First-principles data

Task: estimate the RPBE result for the (111) surface of ScNi4Sn (F-43m) (remark: on the Sn side of (111), C next to Ni and Sc, O to Ni, Sc and Sn).
Answer: DFT-RPBE energy of side-by-side CO dissociation products -0.47 eV

Q: What does RPBE give for the (101) surface of MnP-type CrP (remark: on (101), nearest to P)?
A: The DFT-RPBE energy of side-by-side CO dissociation products is 0.24 eV.

Q: What does RPBE give for the (001) surface of tetragonal Ag2Li3 (P4/mmm) (remark: on the first side of (001), C next to Ag and Li, O to Li)?
A: The DFT-RPBE energy of side-by-side CO dissociation products is -1.51 eV.

Task: estimate the RPBE result for the (100) surface of Yb3PbO (Pm-3m) (remark: on the YbPb side of (100), C next to Pb and Yb, O to Yb).
Answer: DFT-RPBE energy of side-by-side CO dissociation products -1.27 eV